Computed values

Q: What does OFR2 give for As_N (site 1 of 3) in monoclinic Ga3AlN3P (Pm, No. 6) (1 of 12 replaced) (remark: doubtful: the k-points may have missed a band edge, or a crossing of bands)?
A: The computed gap between filled and empty levels is 0.049 eV.

Q: What does optB88-vdW give for Ru_Si in tetragonal dizirconium silicide (I4/mcm, No. 140) (1 of 8 replaced)?
A: The density of states within about 0.4 eV of the Fermi level is 0.789 states/eV per atom.

Task: estimate the PBEsol+DMFT result for orthorhombic Ti4Ag3Au3 (Cmmm, No. 65).
Answer: largest lasting moment of a d shell in the paramagnet 0.537 μB, largest instantaneous moment of a d shell 1.741 μB and mass enhancement of the quasiparticles 1.478

Q: What does MACE-MPA-0 (machine-learned potential) give for tetragonal La4Ag2O (I4/mmm, No. 139)?
A: The bulk modulus is 53 GPa.

Task: estimate the DFT-LDA result for tetragonal Hf4FeSi(110) (P4/mcc, No. 124) (d_slab = 9.0 Å).
Answer: work function 2.94 eV

Task: estimate the DFT (r2SCAN) result for orthorhombic TaPt2(001) (Pnma, No. 62) (d_slab = 12.8 Å).
Answer: work function 4.14 eV

Task: estimate the DFT (r2SCAN) result for Ti substituting for Hf in ScHf2Co4Si4 (C2/m) (1 in 6).
Answer: density of states within about 0.4 eV of the Fermi level 0.592 states/eV per atom

Q: What does PET-OMAD-S (machine-learned potential) give for tetragonal ZrIr4Sn6(001) (I-42m, No. 121) (d_slab = 14.4 Å)?
A: The surface energy is 1.17 J/m².

Q: What does PET-OMAD-S (machine-learned potential) give for monoclinic AlCu(010) (P21/m, No. 11) (d_slab = 11.9 Å)?
A: The surface energy is 1.38 J/m².

Q: What does hybrid DFT (HSE06) give for a neutral Ga vacancy in In3Ga4AlAs8 (Amm2) (32-atom cell, from the pure elements) (remark: doubtful: it includes the strain energy of another functional's geometry)?
A: The formation energy is 4.12 eV.

Task: estimate the DFT-LDA result for Ru substituting for Co in TiCo2Al5 (I4/mmm) (1 in 8) (remark: doubtful: it includes the strain energy of another functional's geometry).
Answer: substitution energy 0.28 eV

Task: estimate the DFT (r2SCAN) result for orthorhombic CaPtGe (Imm2, No. 44).
Answer: lattice constant a 4.336 Å, lattice constant b 7.321 Å, lattice constant c 7.475 Å, density 8.615 g/cm³, mean distance to the nearest neighbour 2.696 Å and shortest distance between two atoms 2.528 Å

Q: What does DFT (r2SCAN) give for Mo_Sb (site 2 of 2) in tetragonal La8Sb5Te (I-4, No. 82) (1 of 10 replaced)?
A: The substitution energy is 4.42 eV.

Task: estimate the hybrid DFT (HSE06) result for neutral V_S (site 2 of 4) in triclinic ordered Cd0.875Hg0.125S0.5Se0.5 (P1, No. 1) (32-atom simulation cell).
Answer: computed widest gap near the Fermi level 2.130 eV and computed gap between filled and empty levels 2.130 eV

Task: estimate the hybrid DFT (HSE06) result for Hg_In in trigonal La3Rh2In3 (P31m, No. 157) (1 of 9 replaced) (remark: doubtful: it includes the strain energy of another functional's geometry).
Answer: substitution energy -0.02 eV

Task: estimate the hybrid DFT (HSE06) result for the (110) surface of TiV2Ir (F-43m) (6.4 Å film).
Answer: work function 4.64 eV

Q: What does PET-OMat-S (machine-learned potential) give for Mg3Sc4Ru (P4/mmm)?
A: The formation energy is -0.20 eV per atom.

Task: estimate the vdW-DF3-opt1 result for neutral V_W (site 1 of 2) in orthorhombic TiNbW4N6 (Pmm2, No. 25) (48-atom simulation cell, with respect to the elemental phases) (remark: doubtful: it includes the strain energy of another functional's geometry).
Answer: formation energy -1.31 eV

Task: estimate the hybrid DFT (HSE06) result for monoclinic ordered PbS0.625Se0.375 (P2/m, No. 10).
Answer: computed widest gap near the Fermi level 0.843 eV and computed gap between filled and empty levels 0.843 eV

Task: estimate the DFT (r2SCAN) result for Rb2ReI6 (Fm-3m) (remark: not the ground state).
Answer: net magnetic moment 0.33 μB per atom

Q: What does mBEEF give for In_Sb in trigonal Sc10Sn3Sb3 (P31m, No. 157) (1 of 9 replaced) (remark: doubtful: it includes the strain energy of another functional's geometry)?
A: The substitution energy is 1.06 eV.

Task: estimate the r2SCAN+rVV10 result for a sheet of TiSnPtSe6 (P312) (1 layer).
Answer: mean electron effective mass 0.69 electron masses

Measurements on undoped PbSe (cubic, Fm-3m) find a band gap of 0.28 eV.
Q: What does DFT-LDA give for Na substituting for Pb in rock-salt PbSe (Fm-3m) (6.25% Na)?
A: The computed widest gap near the Fermi level is 0.271 eV and the computed gap between filled and empty levels is 0.000 eV.

Q: What does DFT (PBEsol) give for tetragonal MgYPt2(110) (P4/mmm, No. 123) (d_slab = 4.9 Å)?
A: The density of states within about 0.2 eV of the Fermi level is 0.423 states/eV per atom.

Task: estimate the PET-OMAD-S+D3(BJ) (machine-learned potential) result for monoclinic ordered Mg2SeI0.5Br1.5 (Cm, No. 8).
Answer: shear modulus (Hill average) 19.62 GPa, Young's modulus (Hill average) 49.40 GPa, highest zone-centre vibration of the computed cell 329.0 cm⁻¹, energy of mixing from Mg2SeI2 and Mg2SeBr2 in the P-3m1 structure 3.005 meV/atom and Poisson's ratio (Hill average) 0.259

Task: estimate the r2SCAN+rVV10 result for a neutral Mn-on-Pd antisite (site 1 of 5) in MgMnPd14 (P4/mmm) (32-atom cell, from the pure elements).
Answer: formation energy -1.41 eV

Task: estimate the DFT (r2SCAN) result for neutral H_i in tetragonal Ti2Ir9Ni (P4/mmm, No. 123) (48-atom simulation cell, with respect to the elemental phases).
Answer: formation energy 0.28 eV

Task: estimate the MACE-MPA-0 (machine-learned potential) result for N_O in cubic NaPt3O4 (Pm-3n, No. 223) (1 of 16 replaced).
Answer: substitution energy 2.06 eV

Q: What does DFT (PBEsol) give for a (110) thin film of Ir5CoAl4 (approx. thickness 8 Å, Rh instead of the outermost Co)?
A: The net magnetic moment is 0.14 μB per atom.

Q: What does hybrid DFT (HSE06) give for orthorhombic Rb2KOCl(100) (Cmcm, No. 63) (d_slab = 4.1 Å)?
A: The ionization potential is 2.55 eV.

Task: estimate the hybrid DFT (HSE06) result for tetragonal Cs2NbClI5 (I4mm, No. 107).
Answer: density of states within about 0.4 eV of the Fermi level 0.339 states/eV per atom

Q: What does hybrid DFT (HSE06) give for monoclinic ordered CdSe0.5Te0.5(010) (Cm, No. 8) (d_slab = 8.9 Å)?
A: The surface energy is 0.21 J/m².